Within HSEsol, the (10-10) surface of Ca2Pd6As3 [P-62m] (film thickness 18.9 Å) is found to have a calculated VBM–CBM gap of 0.00 eV.
zinc oxide (ZnO) [R3m] was studied in r2SCAN+D3(BJ)-ATM, where its calculated VBM–CBM gap equals 1.21 eV. Measurements on ZnO (P63mc) find a band gap of 3.2 eV (300 K).
SrCa3SiGe [Pm] was studied in B3PW91, where its calculated VBM–CBM gap equals 1.27 eV.
Within r²SCAN, a film, in (10-10) orientation, of La2Pd6Al (roughly 10 angstroms thick, using the ordered phase's crystallographic axes) is found to have a calculated VBM–CBM gap of 0.00 eV.